Computed values

1. monoclinic Ag2HgGeTeS3 (space group Cm, no. 8): r²SCAN+rVV10 and r²SCAN single-crystal elastic constant C11 87.3 GPa, single-crystal elastic constant C12 28.0 GPa, single-crystal elastic constant C13 45.5 GPa, single-crystal elastic constant C22 69.3 GPa, single-crystal elastic constant C23 39.0 GPa, single-crystal elastic constant C33 61.6 GPa
2. orthorhombic Al2GeO4 (space group Ama2, no. 40): DFT (r2SCAN) single-crystal elastic constant C44 19.4 GPa, single-crystal elastic constant C55 57.2 GPa, single-crystal elastic constant C66 25.1 GPa
3. Na2MnSiO4 (space group Pc): r²SCAN+U and HSE06 single-crystal elastic constant C46 0.3 GPa
4. orthorhombic Ca2MgAsP (space group Cmc21, no. 36): DFT (r2SCAN) single-crystal elastic constant C11 117 GPa, single-crystal elastic constant C12 31.5 GPa, single-crystal elastic constant C13 31.1 GPa, single-crystal elastic constant C22 89.6 GPa, single-crystal elastic constant C23 31.2 GPa, single-crystal elastic constant C33 72.0 GPa
5. hexagonal ordered In0.25Al0.75Te (space group P63mc, no. 186): r²SCAN+rVV10 and r²SCAN single-crystal elastic constant C11 71.4 GPa, single-crystal elastic constant C12 20.3 GPa, single-crystal elastic constant C13 8.8 GPa, single-crystal elastic constant C33 28.7 GPa, single-crystal elastic constant C44 8.6 GPa
6. monoclinic Bi12MnO20 (space group C2, no. 5): r²SCAN+U and PBEsol+U single-crystal elastic constant C46 -2.5 GPa
7. orthorhombic Cu2SiTe2Se (space group Cmc21, no. 36): DFT (r2SCAN) single-crystal elastic constant C11 105 GPa, single-crystal elastic constant C12 46.3 GPa, single-crystal elastic constant C13 33.5 GPa, single-crystal elastic constant C22 103 GPa, single-crystal elastic constant C23 32.3 GPa, single-crystal elastic constant C33 122 GPa
8. cubic MnCr2Se2S2 (space group F-43m, no. 216): r²SCAN and HSE06 single-crystal elastic constant C11 113 GPa, single-crystal elastic constant C12 62.8 GPa, single-crystal elastic constant C44 39.9 GPa